Q: What does r2SCAN give for AlIn<sub>3</sub>N<sub>3</sub>As (space group Pm)?
A: The N(E) within ~0.4 eV of E<sub>F</sub> is 0.136 states/eV per atom.

Q: What does HSE06 give for As replacing Si (As<sub>Si</sub>) in CuCo<sub>2</sub>Si<sub>2</sub> (space group P4/mbm) (substituted fraction x = 1/12)?
A: The N(E) within ~0.4 eV of E<sub>F</sub> is 0.207 states/eV per atom.

Q: What does r2SCAN give for Al4Zr2C5 (space group C2/m)?
A: The N(E) within ~0.4 eV of E<sub>F</sub> is 0.154 states/eV per atom.

Q: What does r2SCAN+rVV10 give for a neutral Sn-on-Au antisite in Pd2AuSn4 (space group R-3m) (28-atom cell)?
A: The N(E) within ~0.4 eV of E<sub>F</sub> is 0.335 states/eV per atom.